DFT results

When SrYZn$_2$Ga$_2$ in P-3m1, no. 164 is calculated with r2SCAN+SOC, the electronic DOS in a window of about ±0.2 eV centered on the Fermi energy is 0.356 states/eV per atom. We ran rVV10 on NpPd$_2$Si$_2$ in I4/mmm, no. 139 (remark: not the ground state) and found that its electronic DOS in a window of about ±0.2 eV centered on the Fermi energy is 1.126 states/eV per atom, its spin polarization P close to the Fermi level is 36.83 % and its max. atomic spin moment m$_s$ is 3.415 Bohr magnetons. We ran r2SCAN+SOC on the (100) surface plane of LaPtGa$_2$ in Cmcm, no. 63 (8.7 Å thin film) and found that its electronic DOS in a window of about ±0.2 eV centered on the Fermi energy is 0.613 states/eV per atom. We ran r2SCAN meta-GGA on the (001) surface of TaW3Si8 in C2/m (11.9 Å film) and found that its electronic DOS in a window of about ±0.2 eV centered on the Fermi energy is 0.376 states/eV per atom. We ran HSE06 hybrid DFT on the (100) surface plane of Nb$_2$Fe in I4/mmm, no. 139 (7.8 Å thin film) and found that its electronic DOS in a window of about ±0.2 eV centered on the Fermi energy is 0.564 states/eV per atom, its spin polarization P close to the Fermi level is 6.52 % and its max. atomic spin moment m$_s$ is 3.188 Bohr magnetons. When the (11-20) surface of RhCo3Pt in R3m (3.9 Å film) is calculated with DFT (PBEsol), the electronic DOS in a window of about ±0.2 eV centered on the Fermi energy is 1.563 states/eV per atom, the spin polarization P close to the Fermi level is -36.25 % and the max. atomic spin moment m$_s$ is 2.006 Bohr magnetons. When the (010) surface of Ag2H2F5 in Immm (4.8 Å film) is calculated with HSE06 hybrid DFT, the electronic DOS in a window of about ±0.2 eV centered on the Fermi energy is 0.307 states/eV per atom. When SrRh2Zn in R-3m is calculated with r2SCAN+D3(BJ)-ATM, the electronic DOS in a window of about ±0.2 eV centered on the Fermi energy is 0.665 states/eV per atom and the average electron speed at the Fermi level is 2.541 10⁵ m/s.